Compound & Symmetry & Case & Theory & Result \\
\hline
Pb3(AsO4)2 & C2/c & - & AMSET without the carriers' screening of phonons (r2SCAN's bands fitted to HSE06's, with spin-orbit coupling) & fraction of electron scattering due to polar phonons in the pure crystal at 900 K 99 %; ratio of the maximum n-type power factor along the best axis to the worst-axis power factor at the same carrier concentration (AMSET, 900 K) 1.6; maximum n-type power factor along the best axis at 900 K (AMSET) 1.8 μW/(cm K²); electrical conductivity at an electron concentration of 10¹⁹ cm⁻³ and 900 K (AMSET) 3 S/cm; μ_e (n = 10¹⁹ cm⁻³, 900 K, AMSET) 2 cm² V⁻¹ s⁻¹ \\
ordered CdTe₀.₅Se₀.₅ & R3m, rhombohedral & - & AMSET without the carriers' screening of phonons (r2SCAN's bands fitted to HSE06's, with spin-orbit coupling) & fraction of electron scattering due to polar phonons in the pure crystal at 900 K 95 %; ratio of the maximum n-type power factor along the best axis to the worst-axis power factor at the same carrier concentration (AMSET, 900 K) 1.0; maximum n-type power factor along the best axis at 900 K (AMSET) 4.9 μW/(cm K²); electrical conductivity at an electron concentration of 10¹⁹ cm⁻³ and 900 K (AMSET) 140 S/cm; μ_e (n = 10¹⁹ cm⁻³, 900 K, AMSET) 87 cm² V⁻¹ s⁻¹ \\
SnZnF₄ & P1̄, triclinic & - & AMSET without the carriers' screening of phonons (r2SCAN's bands fitted to HSE06's, with spin-orbit coupling) & fraction of electron scattering due to polar phonons in the pure crystal at 900 K 99 %; ratio of the maximum n-type power factor along the best axis to the worst-axis power factor at the same carrier concentration (AMSET, 900 K) 2.5; maximum n-type power factor along the best axis at 900 K (AMSET) 3.0 μW/(cm K²); electrical conductivity at an electron concentration of 10¹⁹ cm⁻³ and 900 K (AMSET) 3 S/cm; μ_e (n = 10¹⁹ cm⁻³, 900 K, AMSET) 2 cm² V⁻¹ s⁻¹ \\
Cs₂GeSe₃ & C2/m, monoclinic & - & AMSET without the carriers' screening of phonons (r2SCAN's bands fitted to HSE06's, with spin-orbit coupling) & fraction of electron scattering due to polar phonons in the pure crystal at 900 K 99 %; ratio of the maximum n-type power factor along the best axis to the worst-axis power factor at the same carrier concentration (AMSET, 900 K) 4.6; maximum n-type power factor along the best axis at 900 K (AMSET) 0.7 μW/(cm K²); electrical conductivity at an electron concentration of 10¹⁹ cm⁻³ and 900 K (AMSET) 0.00 S/cm; μ_e (n = 10¹⁹ cm⁻³, 900 K, AMSET) 0.0 cm² V⁻¹ s⁻¹ \\
K2NiF4-type PbBa₂O₄ & - & - & AMSET without the carriers' screening of phonons (r2SCAN's bands fitted to HSE06's, with spin-orbit coupling) & fraction of electron scattering due to polar phonons in the pure crystal at 900 K 99 %; ratio of the maximum n-type power factor along the best axis to the worst-axis power factor at the same carrier concentration (AMSET, 900 K) 12.0; maximum n-type power factor along the best axis at 900 K (AMSET) 3.0 μW/(cm K²); electrical conductivity at an electron concentration of 10¹⁹ cm⁻³ and 900 K (AMSET) 9 S/cm; μ_e (n = 10¹⁹ cm⁻³, 900 K, AMSET) 6 cm² V⁻¹ s⁻¹ \\
Cu₂Sr₄O₇ & P2₁/c, monoclinic & - & AMSET without the carriers' screening of phonons (r2SCAN's bands fitted to HSE06's, with spin-orbit coupling) & fraction of electron scattering due to polar phonons in the pure crystal at 900 K 98 %; ratio of the maximum n-type power factor along the best axis to the worst-axis power factor at the same carrier concentration (AMSET, 900 K) 2.7; maximum n-type power factor along the best axis at 900 K (AMSET) 0.9 μW/(cm K²); electrical conductivity at an electron concentration of 10¹⁹ cm⁻³ and 900 K (AMSET) 0.00 S/cm; μ_e (n = 10¹⁹ cm⁻³, 900 K, AMSET) 0.0 cm² V⁻¹ s⁻¹ \\
CdCu₂O₄ & I4₁/a, tetragonal & - & AMSET without the carriers' screening of phonons (r2SCAN's bands fitted to HSE06's, with spin-orbit coupling) & fraction of electron scattering due to polar phonons in the pure crystal at 900 K 98 %; ratio of the maximum n-type power factor along the best axis to the worst-axis power factor at the same carrier concentration (AMSET, 900 K) 1.4; maximum n-type power factor along the best axis at 900 K (AMSET) 15.5 μW/(cm K²); electrical conductivity at an electron concentration of 10¹⁹ cm⁻³ and 900 K (AMSET) 9 S/cm; μ_e (n = 10¹⁹ cm⁻³, 900 K, AMSET) 6 cm² V⁻¹ s⁻¹ \\
HfZn₂O₄ & C2/m, monoclinic & - & AMSET without the carriers' screening of phonons (r2SCAN's bands fitted to HSE06's, with spin-orbit coupling) & fraction of electron scattering due to polar phonons in the pure crystal at 900 K 98 %; ratio of the maximum n-type power factor along the best axis to the worst-axis power factor at the same carrier concentration (AMSET, 900 K) 1.3; maximum n-type power factor along the best axis at 900 K (AMSET) 2.4 μW/(cm K²); electrical conductivity at an electron concentration of 10¹⁹ cm⁻³ and 900 K (AMSET) 13 S/cm; μ_e (n = 10¹⁹ cm⁻³, 900 K, AMSET) 8 cm² V⁻¹ s⁻¹ \\
SnHgK₂Se₄ & I4̄2m, tetragonal & - & AMSET without the carriers' screening of phonons (r2SCAN's bands fitted to HSE06's, with spin-orbit coupling) & fraction of electron scattering due to polar phonons in the pure crystal at 900 K 95 %; ratio of the maximum n-type power factor along the best axis to the worst-axis power factor at the same carrier concentration (AMSET, 900 K) 3.3; maximum n-type power factor along the best axis at 900 K (AMSET) 18.0 μW/(cm K²); electrical conductivity at an electron concentration of 10¹⁹ cm⁻³ and 900 K (AMSET) 15 S/cm; μ_e (n = 10¹⁹ cm⁻³, 900 K, AMSET) 9 cm² V⁻¹ s⁻¹ \\
GaSbS4 & P2/m & - & AMSET without the carriers' screening of phonons (r2SCAN's bands fitted to HSE06's, with spin-orbit coupling) & fraction of electron scattering due to polar phonons in the pure crystal at 900 K 97 %; ratio of the maximum n-type power factor along the best axis to the worst-axis power factor at the same carrier concentration (AMSET, 900 K) 10.8; maximum n-type power factor along the best axis at 900 K (AMSET) 16.6 μW/(cm K²); electrical conductivity at an electron concentration of 10¹⁹ cm⁻³ and 900 K (AMSET) 24 S/cm; μ_e (n = 10¹⁹ cm⁻³, 900 K, AMSET) 15 cm² V⁻¹ s⁻¹ \\
tetragonal BaO₂ & I4/mmm, tetragonal & - & AMSET without the carriers' screening of phonons (r2SCAN's bands fitted to HSE06's, with spin-orbit coupling) & fraction of electron scattering due to polar phonons in the pure crystal at 900 K 100 %; ratio of the maximum n-type power factor along the best axis to the worst-axis power factor at the same carrier concentration (AMSET, 900 K) 4.1; maximum n-type power factor along the best axis at 900 K (AMSET) 3.4 μW/(cm K²); electrical conductivity at an electron concentration of 10¹⁹ cm⁻³ and 900 K (AMSET) 6 S/cm; μ_e (n = 10¹⁹ cm⁻³, 900 K, AMSET) 3 cm² V⁻¹ s⁻¹ \\
V₂SrO₆ & Pbcn, orthorhombic & - & AMSET without the carriers' screening of phonons (r2SCAN's bands fitted to HSE06's, with spin-orbit coupling) & fraction of electron scattering due to polar phonons in the pure crystal at 900 K 98 %; ratio of the maximum n-type power factor along the best axis to the worst-axis power factor at the same carrier concentration (AMSET, 900 K) 37.7; maximum n-type power factor along the best axis at 900 K (AMSET) 4.5 μW/(cm K²); electrical conductivity at an electron concentration of 10¹⁹ cm⁻³ and 900 K (AMSET) 1 S/cm; μ_e (n = 10¹⁹ cm⁻³, 900 K, AMSET) 0.0 cm² V⁻¹ s⁻¹ \\
wurtz-kesterite SnZnLi₂S₄ & - & - & AMSET without the carriers' screening of phonons (r2SCAN's bands fitted to HSE06's, with spin-orbit coupling) & fraction of electron scattering due to polar phonons in the pure crystal at 900 K 96 %; ratio of the maximum n-type power factor along the best axis to the worst-axis power factor at the same carrier concentration (AMSET, 900 K) 138.1; maximum n-type power factor along the best axis at 900 K (AMSET) 8.5 μW/(cm K²); electrical conductivity at an electron concentration of 10¹⁹ cm⁻³ and 900 K (AMSET) 9 S/cm; μ_e (n = 10¹⁹ cm⁻³, 900 K, AMSET) 6 cm² V⁻¹ s⁻¹ \\
LiZn2F5 & Cmcm & - & AMSET without the carriers' screening of phonons (r2SCAN's bands fitted to HSE06's, with spin-orbit coupling) & fraction of electron scattering due to polar phonons in the pure crystal at 900 K 99 %; ratio of the maximum n-type power factor along the best axis to the worst-axis power factor at the same carrier concentration (AMSET, 900 K) 1.3; maximum n-type power factor along the best axis at 900 K (AMSET) 1.5 μW/(cm K²); electrical conductivity at an electron concentration of 10¹⁹ cm⁻³ and 900 K (AMSET) 4 S/cm; μ_e (n = 10¹⁹ cm⁻³, 900 K, AMSET) 2 cm² V⁻¹ s⁻¹ \\
orthorhombic LaInO3 & Pnma & - & AMSET without the carriers' screening of phonons (r2SCAN's bands fitted to HSE06's, with spin-orbit coupling) & fraction of electron scattering due to polar phonons in the pure crystal at 900 K 97 %; ratio of the maximum n-type power factor along the best axis to the worst-axis power factor at the same carrier concentration (AMSET, 900 K) 1.2; maximum n-type power factor along the best axis at 900 K (AMSET) 2.5 μW/(cm K²); electrical conductivity at an electron concentration of 10¹⁹ cm⁻³ and 900 K (AMSET) 11 S/cm; μ_e (n = 10¹⁹ cm⁻³, 900 K, AMSET) 7 cm² V⁻¹ s⁻¹ \\
MgSrBaP₂ & Cmc2₁, orthorhombic & - & AMSET without the carriers' screening of phonons (r2SCAN's bands fitted to HSE06's, with spin-orbit coupling) & fraction of electron scattering due to polar phonons in the pure crystal at 900 K 95 %; ratio of the maximum n-type power factor along the best axis to the worst-axis power factor at the same carrier concentration (AMSET, 900 K) 7.6; maximum n-type power factor along the best axis at 900 K (AMSET) 14.0 μW/(cm K²); electrical conductivity at an electron concentration of 10¹⁹ cm⁻³ and 900 K (AMSET) 13 S/cm; μ_e (n = 10¹⁹ cm⁻³, 900 K, AMSET) 8 cm² V⁻¹ s⁻¹ \\
In₂Zn₃Te₆ & C2, monoclinic & temperature: 900, bands: hse06, carriers: electrons, doping: 19 & AMSET without the carriers' screening of phonons (r2SCAN's bands fitted to HSE06's, with spin-orbit coupling) & fraction of electron scattering due to polar phonons in the pure crystal at 900 K 90 %; polar optical phonon scattering rate of electrons in the pure crystal at 900 K 115.9 per ps; electrical conductivity at an electron concentration of 10¹⁹ cm⁻³ and 900 K (AMSET) 50 S/cm; Seebeck coefficient calculated with AMSET at 900 K and an electron concentration of 10¹⁹ cm⁻³ -365 μV/K \\
Li5BiS4 & Immm & - & AMSET without the carriers' screening of phonons (r2SCAN's bands fitted to HSE06's, with spin-orbit coupling) & fraction of electron scattering due to polar phonons in the pure crystal at 900 K 95 %; ratio of the maximum n-type power factor along the best axis to the worst-axis power factor at the same carrier concentration (AMSET, 900 K) 14.9; maximum n-type power factor along the best axis at 900 K (AMSET) 8.1 μW/(cm K²); electrical conductivity at an electron concentration of 10¹⁹ cm⁻³ and 900 K (AMSET) 3 S/cm; μ_e (n = 10¹⁹ cm⁻³, 900 K, AMSET) 2 cm² V⁻¹ s⁻¹ \\
Al₂SbSe₄ & P4/nnc, tetragonal & - & AMSET without the carriers' screening of phonons (r2SCAN's bands fitted to HSE06's, with spin-orbit coupling) & fraction of electron scattering due to polar phonons in the pure crystal at 900 K 96 %; ratio of the maximum n-type power factor along the best axis to the worst-axis power factor at the same carrier concentration (AMSET, 900 K) 1.1; maximum n-type power factor along the best axis at 900 K (AMSET) 1.5 μW/(cm K²); electrical conductivity at an electron concentration of 10¹⁹ cm⁻³ and 900 K (AMSET) 1 S/cm; μ_e (n = 10¹⁹ cm⁻³, 900 K, AMSET) 0.0 cm² V⁻¹ s⁻¹ \\
Bi₃SbO₇ & P1̄, triclinic & - & AMSET without the carriers' screening of phonons (r2SCAN's bands fitted to HSE06's, with spin-orbit coupling) & fraction of electron scattering due to polar phonons in the pure crystal at 900 K 98 %; ratio of the maximum n-type power factor along the best axis to the worst-axis power factor at the same carrier concentration (AMSET, 900 K) 3.4; maximum n-type power factor along the best axis at 900 K (AMSET) 3.2 μW/(cm K²); electrical conductivity at an electron concentration of 10¹⁹ cm⁻³ and 900 K (AMSET) 2 S/cm; μ_e (n = 10¹⁹ cm⁻³, 900 K, AMSET) 1 cm² V⁻¹ s⁻¹ \\
ordered Hg₀.₅Zn₀.₅Se₀.₅S₀.₅ & R3m, rhombohedral & - & AMSET without the carriers' screening of phonons (r2SCAN's bands fitted to HSE06's, with spin-orbit coupling) & fraction of electron scattering due to polar phonons in the pure crystal at 900 K 97 %; ratio of the maximum n-type power factor along the best axis to the worst-axis power factor at the same carrier concentration (AMSET, 900 K) 1.1; maximum n-type power factor along the best axis at 900 K (AMSET) 4.5 μW/(cm K²); electrical conductivity at an electron concentration of 10¹⁹ cm⁻³ and 900 K (AMSET) 126 S/cm; μ_e (n = 10¹⁹ cm⁻³, 900 K, AMSET) 79 cm² V⁻¹ s⁻¹ \\
monoclinic Ga2S3 & Cc & - & AMSET without the carriers' screening of phonons (r2SCAN's bands fitted to HSE06's, with spin-orbit coupling) & fraction of electron scattering due to polar phonons in the pure crystal at 900 K 94 %; ratio of the maximum n-type power factor along the best axis to the worst-axis power factor at the same carrier concentration (AMSET, 900 K) 2.2; maximum n-type power factor along the best axis at 900 K (AMSET) 4.7 μW/(cm K²); electrical conductivity at an electron concentration of 10¹⁹ cm⁻³ and 900 K (AMSET) 28 S/cm; μ_e (n = 10¹⁹ cm⁻³, 900 K, AMSET) 18 cm² V⁻¹ s⁻¹ \\
Sn₂BeMgP₄ & I4̄, tetragonal & temperature: 900, carriers: electrons, doping: 19 & r2SCAN & fraction of electron scattering due to polar phonons in the pure crystal at 900 K 88 %; polar optical phonon scattering rate of electrons in the pure crystal at 900 K 82.9 per ps; electrical conductivity at an electron concentration of 10¹⁹ cm⁻³ and 900 K (AMSET) 43 S/cm; deformation potential constant E_1 for electrons 1.7 eV; high-frequency dielectric constant ε_∞ used in the AMSET calculation 9.2 \\
Ga₄Sr₃O₉ & P1̄, triclinic & - & AMSET without the carriers' screening of phonons (r2SCAN's bands fitted to HSE06's, with spin-orbit coupling) & fraction of electron scattering due to polar phonons in the pure crystal at 900 K 100 %; ratio of the maximum n-type power factor along the best axis to the worst-axis power factor at the same carrier concentration (AMSET, 900 K) 1.2; maximum n-type power factor along the best axis at 900 K (AMSET) 2.2 μW/(cm K²); electrical conductivity at an electron concentration of 10¹⁹ cm⁻³ and 900 K (AMSET) 10 S/cm; μ_e (n = 10¹⁹ cm⁻³, 900 K, AMSET) 6 cm² V⁻¹ s⁻¹ \\